DFT results

Compound & Space group & Case & Theory & Defect formation energy [eV] \\
\hline
Ti2IrGe2 & P4/mnc & neutral Ir vacancy, 40-atom cell, from the pure elements & DFT-PBEsol & 2.2 \\